DFT results

| Crystal | Symmetry | System | Theory | ε_static as supplied to AMSET | Effective energy of the polar optical phonons [meV] |
|---|---|---|---|---|---|
| cubic InAl₇As₈ | F4̄3m | - | phonons at Γ and the response to a field (r²SCAN) | 10.7 | 44 |
| rhombohedral indium gallium zinc oxide (ZnInGaO₄) | R3m | - | phonons at Γ and the response to a field (r²SCAN) | 10.6 | 69 |
| trigonal Bi₂In₄Se₉ | P3̄c1 | - | phonons at Γ and the response to a field (r²SCAN) | 31.2 | 22 |
| monoclinic Cu₂ZnGeTe₂S₂ | C2 | - | phonons at Γ and the response to a field (r²SCAN) | 14.3 | 28 |
| tetragonal Ga₂SiTe | P4̄m2 | temperature: 600, bands: hse06, carriers: electrons, doping: 19 | phonons at Γ and the response to a field (r²SCAN) | 14.4 | 26 |
| CsLuZnTe3 | Cmcm | - | phonons at Γ and the response to a field (r²SCAN+rVV10) | 11.2 | 16 |
| ZnInON | Pca21 | - | phonons at Γ and the response to a field (r²SCAN+rVV10) | 12.1 | 67 |
| BaIn4Se7 | Pmn21 | - | phonons at Γ and the response to a field (r²SCAN+rVV10) | 14.9 | 14 |
| defect chalcopyrite zinc thiogallate | - | - | phonons at Γ and the response to a field (r²SCAN+rVV10) | 8.6 | 40 |
| monoclinic Na₅SiAs₃ | P2₁/c | - | phonons at Γ and the response to a field (r²SCAN) | 15.7 | 20 |
| rhombohedral PbBi₂Se₄ | R3̄m | - | phonons at Γ and the response to a field (r²SCAN+rVV10) | 69.0 | 20 |
| chalcopyrite lithium indium selenide | I4̄2d | - | phonons at Γ and the response to a field (r²SCAN) | 8.3 | 28 |
| monoclinic Li₂ZnSnS₄ | Pc | - | phonons at Γ and the response to a field (r²SCAN+rVV10) | 7.3 | 43 |
| trigonal MoTeSe | P3̄m1 | - | phonons at Γ and the response to a field (r²SCAN+rVV10) | 15.0 | 29 |
| ZnIn2GeN4 | I-42m | - | phonons at Γ and the response to a field (r²SCAN+rVV10) | 12.2 | 73 |
| TlBrF | P4/mbm | temperature: 900, bands: hse06, carriers: holes, doping: 19 | phonons at Γ and the response to a field (r²SCAN) | 20.9 | 13 |
| tetragonal In₂TeSe₄ | I4/m | - | phonons at Γ and the response to a field (r²SCAN+rVV10) | 18.4 | 23 |
| rhombohedral HgCd₄Se₅ | R3m | - | phonons at Γ and the response to a field (r²SCAN+rVV10) | 12.3 | 20 |
| ZnAlBS4 | I-4 | - | phonons at Γ and the response to a field (r²SCAN) | 7.7 | 43 |
| tetragonal Cu₂MgSnTe₄ | I4̄2m | temperature: 900, bands: hse06, carriers: electrons, doping: 19 | phonons at Γ and the response to a field (r²SCAN+rVV10) | 13.5 | 24 |
| tetragonal Si₂BP | I4̄2d | - | phonons at Γ and the response to a field (r²SCAN) | 11.8 | 80 |
| trigonal NaBiGeTe₃ | P3m1 | - | phonons at Γ and the response to a field (r²SCAN+rVV10) | 79.2 | 19 |
| tetragonal MgZnTe₂ | P4̄m2 | - | phonons at Γ and the response to a field (r²SCAN) | 8.9 | 28 |
| MgBeTe2 | I-42d | - | phonons at Γ and the response to a field (r²SCAN+rVV10) | 8.1 | 42 |